amorphous Ga-Zn oxide (Ga:Zn = 5:1), O atom (of a hydroxyl; neighbours Ga at 1.88 Å (which has 4 O), Ga at 1.91 Å (5 O); H at 0.997 Å; 1.0 Å from the defect) at interstitial H (charge +1; as a hydroxyl; nearest metals Ga at 2.5 Å, Ga at 2.6 Å, Ga at 2.6 Å, Ga at 2.7 Å and Ga at 3.3 Å) | LAK ΔSCF on r²SCAN geometries (remark: a learned potential made the glass; includes a lasting rearrangement of the glass; without the cell's charged background, about 0.2 eV higher per unit of positive charge) | O 1s binding energy relative to the average for oxygen in the defect-free film: 1.11 eV
shorted capacitor of polar (Pca21) Hf0.5Zr0.5O2 (001) on Ti-ended TiN(111) and under Al(111), 8 cation planes thick, ordered alloy, rock-salt TiN and fcc Al strained to fit the film, abrupt single-domain model, polarization counted from cubic fluorite, at the bottom electrode | spin-polarized r²SCAN+rVV10 on geometries relaxed without spin (remark: the same calculation in r2SCAN+rVV10 missed its lab check; the top electrode is strained by up to 6.9%; an electrode reconstructed; includes any change in the interface's bonding) | change in electron Schottky barrier height on polarization reversal (P away from minus toward the electrode): 0.65 eV
freestanding (001)-oriented tetragonal HfO2 (P42/nmc) thin film with a thickness of 6 cation layers, 2 adsorbed HF per face per 25 Å² surface unit cell, indices based on a 3.6 × 3.6 × 5.2 Å unit cell | one-shot HSE06 on r²SCAN+rVV10 orbitals and geometries (remark: not checked against measurements; the bare film is only metastable; it may have no barrier to the lower form; only metastable) | ΔE_ads per HF vs. the bare slab (exothermic if negative): -1.414 eV
a-InGaO (In:Ga = 1:1), O atom (bonded to 1 In and 2 Ga; 3.63 Å from the defect) at an O vacancy holding one H (charge -1; as H on metal; the missing O was bonded to 1 In and 2 Ga; nearest metals Ga at 1.7 Å, In at 2.0 Å, Ga at 3.0 Å, Ga at 3.5 Å and Ga at 3.5 Å) | r2SCAN (remark: such values missed their lab check; a learned potential made the glass; it may ionize in a larger cell; metals trap two of the electrons, and in HSE06 such forms are almost never as stable as charge +1; includes a lasting rearrangement of the glass) | ¹⁷O quadrupolar coupling constant C_Q: 4.44 MHz | EFG asymmetry parameter η: 0.81
gaseous ZrCl4(C2H4), name: tetrachloro(ethylene)zirconium | G0W0@ωB97X-D3(BJ)//ωB97X-D3(BJ) (remark: not checked against measurements) | binding energy of occupied level 1, counted from the highest, with levels of like energy grouped: 11.1 eV | binding energy of occupied level 2, counted from the highest, with levels of like energy grouped: 11.6 eV | binding energy of occupied level 3, counted from the highest, with levels of like energy grouped: 11.9 eV | binding energy of occupied level 4, counted from the highest, with levels of like energy grouped: 12.4 eV | binding energy of occupied level 5, counted from the highest, with levels of like energy grouped: 12.8 eV | binding energy of occupied level 6, counted from the highest, with levels of like energy grouped: 13.2 eV
single Se atom on free-standing 1H-WS2 (monolayer), two S vacancies, one per face, at the shortest possible distance | rev-vdW-DF2 on r²SCAN+rVV10 geometries (remark: r2SCAN+rVV10 missed the one such barrier measured; bonds of the sheet break open; partly strain, at r2SCAN+rVV10's lattice constant) | transition-state energy E_TS for penetration (isolated-atom reference): -0.57 eV | energy relative to an adatom on the pristine sheet, at the transition state for passing through: 0.93 eV
wurtzite ZnO (space group P63mc), N on O's site next to Na on Zn's site, charge +2, spin 1, about C1 symmetry, nucleus: Na with 3 O at 2.13 to 2.21 Å and 1 N at 2.77 Å, part of the defect, 2.77 Å from the atom with the most spin | DD-PBE0 on HSE06 geometries | ²³Na nuclear quadrupole coupling constant: -6.58 MHz | N↑ − N↓ in the atom's Voronoi cell: 0.006 electrons
tetragonal ZrSiO4 (space group I41/amd, tetragonal), lanthanum-hydrogen pair (La_Zr–H_i), charge +1, spin 1/2, about C1 symmetry, nucleus: La with 8 O at 2.29 to 2.58 Å, part of the defect, 2.58 Å from the atom with the most spin | HSE06 (remark: this charge is never the stable one) | N↑ − N↓ in the atom's Voronoi cell: 0.007 electrons | PAW-sphere s spin population of the atom: 0.001 electrons | p-orbital spin population in the atom's PAW sphere: 0.008 electrons | N_d↑ − N_d↓ in the atom's PAW sphere: -0.001 electrons
hexagonal La2O3(0001) hydroxylated to 10.0 OH groups per nm², band of the bend of OH bonded to two La and Mo (the lower in wavenumber of 2 such; one mode per cell) at the reacting site after the step O-H* + MoO2Cl2 → O-MoO2Cl* + HCl, simulation cell of 1.2 nm² | r²SCAN+rVV10 (remark: not checked against measurements; one of several forms of this termination; the product may have lower forms) | out-of-plane IR intensity per cell: 0.5 km/mol
bixbyite In2O3 (space group Ia-3, cubic), magnesium-zinc pair (Mg_In–Zn_In), charge -1, spin 1/2, on the In site with 6 O at a mean 2.18 Å and the In site with 6 O at a mean 2.19 Å, about C1 symmetry, nucleus: O with 1 Zn at 2.10 Å, 1 Mg at 2.12 Å and 2 In at 2.14 to 2.20 Å, 2.87 Å from the atom with the most spin | PBEsol on HSE06 geometries (remark: this charge is never the stable one) | isotropic hyperfine parameter a for ¹⁷O: -2.60 MHz | electron–nuclear dipolar coupling constant T for ¹⁷O (A∥ = A_iso + 2T): -9.93 MHz | ¹⁷O quadrupole coupling constant: -2.60 MHz | N↑ − N↓ in the atom's Voronoi cell: 0.063 electrons
amorphous In-Zn oxide (In:Zn = 1:2), interstitial H (charge 0; as H on metal; nearest metals Zn at 1.7 Å, Zn at 1.8 Å, Zn at 2.5 Å, Zn at 3.1 Å and In at 3.3 Å) | HSE06 (remark: not checked against measurements; a learned potential made the glass; the structure isn't a minimum in HSE06) | formation energy of this charge state above the mean of its two neighbours, positive if never stable, hydride only at -1: 2.58 eV
amorphous In-Ga-Zn oxide (In:Ga:Zn = 1:3:6), Ga atom (bonded to 4 O; 2.50 Å from the defect) at an O vacancy holding two H (charge 0; as two H on metals; the missing O was bonded to 2 Ga and 1 Zn; nearest metals Ga at 1.8 Å, Ga at 1.9 Å, Zn at 2.5 Å, Ga at 2.6 Å and Zn at 3.2 Å) | HSE06 on r²SCAN geometries (remark: such values missed their lab check; a learned potential made the glass) | NQCC C_Q for Ga-71: 19.3 MHz
pyridine adsorbed on bare GaSb(110), coverage 0.63 per nm², intact | r²SCAN+rVV10 (remark: this method missed its lab check) | ΔE_ads (negative means binding): -1.32 eV
monoclinic ZrO2 (space group P21/c), Ti on Zr's site, net spin 1 μB at charge -1 and 2 μB at charge -2 | r²SCAN + one-dimensional multiphonon theory with HSE06 coupling (remark: one charge would lose its carrier to a band; from an extrapolated curve; such values missed their lab check badly, and real capture can be far faster) | direct non-radiative multiphonon capture cross-section for electrons at room temperature, defect initially in charge state -1: 3.2e-19 cm²
a-InGaZnO4 (cooling rate 3 K/ps), In atom (bonded to 6 O; 3.58 Å from the defect) at an O vacancy holding one H (charge -1; as H on metal; the missing O was bonded to 2 Ga and 2 Zn; nearest metals Ga at 1.6 Å, Zn at 1.7 Å, Zn at 2.0 Å, Ga at 2.5 Å and Zn at 3.4 Å) | r2SCAN (remark: such values missed their lab check, which had only other elements; a learned potential made the glass; it may ionize in a larger cell; metals trap two of the electrons, and in HSE06 such forms are almost never as stable as charge +1) | indium-115 quadrupolar coupling C_Q: 151 MHz | EFG asymmetry parameter η: 0.77
elementary step RhCl(PF3)2* → Rh(PF3)2* + Cl* on B-covered Rh(211) with 11.2 preadsorbed B atoms per nm², A = 1.78 nm² | RPBE//rev-vdW-DF2 (remark: the surface itself rearranges; a bond is so stretched that an adsorbate may be little more than its pieces; it may split as it lands; only an estimate, as no saddle converged) | activation energy from the adsorbed reactant: 0.19 eV